Formula & Case & Functional & Remark & Result \\
\hline
α-cristobalite SiO₂(101) slab terminated with F at an areal density of 4.9 nm⁻² & etch step (*O)3SiF + CH3F(g) → (*O)2SiF2 + *OCH3 (CH3F breaking the Si-O back bond), in-plane cell area of 1.63 nm² & r2SCAN+rVV10 & - & final-state length of the newly formed Si–F bond 1.57 angstrom; final-state length of the newly formed O–C bond 1.45 angstrom \\
Si(100)-(2×1):F with one F on each dimer atom & etch step (*Ge)2SiF2 + F(g) → (*Ge)SiF3 + *Ge• (F• breaking the Si-Ge back bond, from the Si side; once the site has reacted with 1 F2; Ge in place of two of the site's Si neighbours), cell area 1.18 nm² & r2SCAN+rVV10 & the path was followed in a higher electronic state & product-state length of the new Si-F bond 1.58 angstrom \\